1. BaGa (#194), neutral Ga(i), supercell of 24 atoms: hybrid DFT (HSE06) (remark: doubtful) DOS within ~0.4 eV of EF 0.646 states/eV per atom
2. TiPd, film with its surfaces parallel to the (100) planes, t ≈ 11 Å, outermost Pd atoms replaced with Au: DFT (PBEsol) DOS within ~0.2 eV of EF 1.393 states/eV per atom
3. CoNi3Al3(110) surface (#44), slab thickness = 10.5 Å: DFT (PBEsol) E_surf 1.49 J/m^2
4. SrCa2Te3(001) surface (#71), slab thickness = 13.6 Å: HSE12+SOC IP 4.94 eV
5. Ta2VSi2(100) surface (#127), slab thickness = 6.4 Å: DFT (PBEsol) E_surf 2.92 J/m^2
6. Al2SnBr6 (#146): PET-OMAD-S+D3(BJ) (machine-learned potential) average volume per atom 29.8 Å³/atom
7. Y2ZnSn(001) surface (#11), slab thickness = 7.9 Å: DFT (PBEsol) DOS within ~0.2 eV of EF 1.245 states/eV per atom
8. Mg2Pd3Sn3 (#193): SevenNet-0 (machine-learned potential) average volume per atom 20.0 Å³/atom
9. SnGe2SiO8 (P2/m): rigid-ion Morse (force field) average volume per atom 9.7 Å³/atom
10. BaSn2O3(110) surface (#15), slab thickness = 15.0 Å: HISS+SOC computed bandgap 1.83 eV
11. Ag2SbAlS4 (P1), neutral Sb vacancy, 32-atom cell: DFT-LDA computed widest gap in the density of states around EF 1.075 eV, computed HOMO-LUMO gap 0.000 eV
12. FePd8Ni2 (#12): hybrid DFT (HSE06) computed bandgap 0.00 eV